First-principles data

## MgO (space group Fm-3m), O migration by the interstitial mechanism, path: the easiest
r²SCAN on a learned potential's paths results
diffusion energy barrier: 1.06 eV

## fluorite-type CaF2 (space group Fm-3m), Ru_i diffusion, singly positive, unpaired electrons: 3
DFT (r2SCAN) results
remark: 1 of the search's elastic bands or relaxations gave no result, which could hide a lower path; r2SCAN's barrier changed by -0.36 eV from the smaller supercell to the larger, so it may not be converged in the cell's size
E_mig for 3D diffusion: 2.65 eV

## WSe2 (space group P63/mmc), Ga migration by the interstitial mechanism, bulk 2H, charge +1
hybrid DFT (HSE06) results
remark: r2SCAN's barrier changed by -0.13 eV from the smaller supercell to the larger, so it may not be converged in the cell's size
migration barrier within the (0 0 1) plane: 1.36 eV

## zinc-blende InP (space group F-43m), Zr_i diffusion, net charge +4
DFT (r2SCAN) results
E_mig for 3D diffusion: 2.38 eV

## zinc-blende ZnSe (space group F-43m), migration of the Ti_Zn–V_Zn pair, net charge 0
hybrid DFT (HSE06) results
E_mig for 3D diffusion: 1.22 eV
highest saddle-point energy for solute jumps: 1.06 eV

## wurtzite BeO, migration of the In_Be–V_Be pair, singly negative
hybrid DFT (HSE06) results
remark: this method missed its lab check
migration energy within the (0 0 1) plane: 2.12 eV

## bixbyite Sc2O3, O vacancy migration, doubly positive
RPA+ on HSE06's orbitals results
remark: not checked against measurements
migration barrier for the third-shortest hop (2.84 Å): 0.63 eV

## cubic Y2O3 (space group Ia-3), O migration by the vacancy mechanism, charge: -2, path: the easiest
r²SCAN on a learned potential's paths results
diffusion energy barrier: 1.00 eV

## bcc Mo (space group Im-3m), migration of the Au_Mo–V_Mo pair
DFT (r2SCAN) results
E_mig for 3D diffusion: 1.52 eV
highest saddle-point energy for solute jumps: 0.69 eV
activation energy of the diffusion coefficient: 3.89 eV
monovacancy formation energy: 3.07 eV
dopant–vacancy binding energy (positive for a bound pair): 0.70 eV

## fcc Pt (space group Fm-3m), migration of the Au_Pt–V_Pt pair
DFT (r2SCAN) results
E_mig for 3D diffusion: 1.16 eV
highest saddle-point energy for solute jumps: 0.70 eV
activation energy of the diffusion coefficient: 1.74 eV
monovacancy formation energy: 0.58 eV
dopant–vacancy binding energy (positive for a bound pair): 0.00 eV
experimental value: Pt (Fm-3m): activation energy of diffusion = 2.6118 eV (for Au)

## Ga2O3 (space group C2/m), Ti migration by the interstitial mechanism, β-phase, charge +4
DFT (r2SCAN) results
migration barrier along [0 0 1]: 0.81 eV
upper bound to the energy barrier for migration in three dimensions: 1.81 eV

## C, V migration by the interstitial mechanism, diamond-cubic, charge 0, unpaired electrons: 1
DFT (r2SCAN) results
barrier to long-range migration in 3D: 2.11 eV

## β-Si3N4, Hf_i diffusion, doubly positive, unpaired electrons: 2
RPA+ on r²SCAN's orbitals results
remark: this method missed its lab check
migration barrier along [0 0 1]: 0.57 eV

## SiO2 (space group P3221), Be migration by the interstitial mechanism, α-quartz, charge +2
DFT (r2SCAN) results
migration barrier along [0 0 1]: 0.49 eV
upper bound to the energy barrier for migration in three dimensions: 1.59 eV

## orthorhombic YF3, Fe_i diffusion, net charge 0, unpaired electrons: 2
CCSD(T) embedded in RPA+ results
remark: The lowest form's or the saddle's largest moves, in the smaller cell and then in HSE06, add up to over 0.8 Å, so HSE06's value is less sure; The program warned of embedding_open_shell_cut; this method missed its lab check
migration barrier along [0 1 0]: 0.19 eV

## SnO2, Cu migration by the interstitial mechanism, rutile, charge +2, unpaired electrons: 1
CCSD(T) embedded in RPA+ results
remark: this method missed its lab check
migration barrier along [0 0 1]: 0.27 eV

## zinc-blende GaP, Ta_i diffusion, net charge 0, unpaired electrons: 1
RPA+ on r²SCAN's orbitals results
remark: The search reached its limit of time before it had tried every likely hop, so a lower path is likelier than usual; If the spin changes on the way, to 3 unpaired electrons, the barrier in r2SCAN could be as low as 1.66 eV; If the spin changes on the way, to 3 unpaired electrons, the barrier in HSE06 could be as low as 1.70 eV
barrier to long-range migration in 3D: 2.27 eV

## MgGeP2 (space group I-42d), Mg vacancy migration, ion charge: 2, path: the easiest
HSE06 on a learned potential's paths results
diffusion energy barrier: 0.65 eV

## corundum-type Ta2Mg4O9, Mg vacancy migration, ion charge: 2, path: the easiest
HSE06 on a learned potential's paths results
diffusion energy barrier: 1.17 eV

## zinc-blende AlAs (space group F-43m), migration of the Be_Al–V_Al pair, net charge -4
DFT (r2SCAN) results
remark: The guest and the vacancy have formal charges of one sign, so they may repel, and be kept together only by the definition
E_mig for 3D diffusion: 1.85 eV
highest saddle-point energy for solute jumps: 1.85 eV

## ordered zinc-blende Si0.5Ge0.5, Na_i diffusion, singly positive
RPA+ on HSE06's orbitals results
barrier to long-range migration in 3D: 1.10 eV

## BAs, Ag migration by the interstitial mechanism, zinc-blende, charge +1
hybrid DFT (HSE06) results
remark: this method missed its lab check
barrier to long-range migration in 3D: 1.19 eV

## CaTa4O11 (space group P6322), O migration by the vacancy mechanism, charge: -2, path: the easiest
HSE06 on a learned potential's paths results
diffusion energy barrier: 0.08 eV

## zinc-blende GaAs, Zr_i diffusion, doubly positive, unpaired electrons: 2
hybrid DFT (HSE06) results
remark: The search reached its limit of time before it had tried every likely hop, so a lower path is likelier than usual; If the spin changes on the way, to 0 unpaired electrons, the barrier in r2SCAN could be as low as 1.20 eV; If the spin changes on the way, to 0 unpaired electrons, the barrier in HSE06 could be as low as 1.32 eV
barrier to long-range migration in 3D: 1.93 eV